First-principles data

At the MACE-MPA-0 (machine-learned potential) level, the (10-10) facet of trigonal Ti<sub>2</sub>CN (P-3m1) (7.8 Å thick film) shows a surface energy of 2.74 J/m2.
According to DFT-PBE, a neutral V vacancy (site 1 of 2) in VSiC2 (P3m1) (32-atom cell) (remark: doubtful: the average over energy may be far from the value at the Fermi level itself, and can even change the other way) has a density of states within about 0.4 eV of the Fermi level of 0.394 states/eV per atom.